First-principles data

* CuIrMnTi in P4_2/mmc: PET-OMat-S (machine-learned potential) (remark: without LO-TO splitting) top zone-centre optical mode 280 1/cm
* Al2CuCo in P4/mmm, lattice fixed to that of RuCuAl2: r2SCAN meta-GGA (remark: without LO-TO splitting) top zone-centre optical mode 393 1/cm
* Au5Ta in P4/mmm: DFT (PBEsol) (remark: without LO-TO splitting) top zone-centre optical mode 172 1/cm
* Fe3Ti5 in Cmmm: MACE-MPA-0 (machine-learned potential) (remark: without LO-TO splitting) top zone-centre optical mode 314 1/cm
* Ta4Zr in Fmmm: SevenNet-0 (machine-learned potential) (remark: doubtful: it relaxed to a cell whose proportions differ from the given one's by over 8%; without LO-TO splitting) top zone-centre optical mode 130 1/cm
* Sn2TiMnLa in I-4m2: MACE-MPA-0 (machine-learned potential) (remark: without LO-TO splitting) top zone-centre optical mode 219 1/cm
* SrScAgTe3 in C2/m: DFT (PBEsol) (remark: without LO-TO splitting) top zone-centre optical mode 220 1/cm
* Hf2Al2O7 in C2/m: DFT (PBEsol) (remark: without LO-TO splitting) top zone-centre optical mode 891 1/cm
* C26H26S2 in P-1: rVV10 (remark: without LO-TO splitting) top zone-centre optical mode 3114 1/cm
* Au3Co3Fe in R3m: EAM (force field) (remark: without LO-TO splitting) top zone-centre optical mode 252 1/cm
* NaAcFeH6 in P3m1: DFT (PBEsol) (remark: without LO-TO splitting) top zone-centre optical mode 1695 1/cm
* Sc2Sr3BaO6 in C2: SevenNet-l3i5 (machine-learned potential) (remark: without LO-TO splitting) top zone-centre optical mode 458 1/cm
* RuSiO4 in Cmmm: PET-OMAD-S (machine-learned potential) (remark: without LO-TO splitting) top zone-centre optical mode 865 1/cm
* Sr2Ge3O8 in C2/m: MACE-MPA-0 (machine-learned potential) (remark: without LO-TO splitting) top zone-centre optical mode 644 1/cm
* LaCrC2 in Amm2: PET-OMat-S (machine-learned potential) (remark: without LO-TO splitting) top zone-centre optical mode 959 1/cm
* FePd3 in P6_3/mmc: PET-OMat-S (machine-learned potential) (remark: without LO-TO splitting) top zone-centre optical mode 222 1/cm
* GaB3N3As in P3m1: DFT (PBEsol) (remark: without LO-TO splitting) top zone-centre optical mode 1079 1/cm
* C3H9Br2IS in C2/c: r2SCAN meta-GGA (remark: without LO-TO splitting) top zone-centre optical mode 3168 1/cm
* Nb11Mo in Immm: PET-MAD-S 1.6 (machine-learned potential) (remark: without LO-TO splitting) top zone-centre optical mode 196 1/cm
* SnBe2GeAs4 in I-4: MACE-MPA-0 (machine-learned potential) (remark: without LO-TO splitting) top zone-centre optical mode 510 1/cm
* B1 TlCl, -2% equibiaxial strain in (110): HSE06 hybrid DFT (remark: without LO-TO splitting) top zone-centre optical mode 78 1/cm; vs experimental value: unstrained TlCl (Pm-3m): zone-centre TO phonon = 63 cm⁻¹ (infrared reflectivity oscillator fit)
* PdRb2F3I in Amm2: SevenNet-l3i5 (machine-learned potential) (remark: without LO-TO splitting) top zone-centre optical mode 415 1/cm
* Sn4H8N2S2 in C2/c: rVV10 (remark: without LO-TO splitting) top zone-centre optical mode 1840 1/cm
* Mn4Sc2SiGeC2 in Amm2: PET-OMat-S (machine-learned potential) (remark: without LO-TO splitting) top zone-centre optical mode 804 1/cm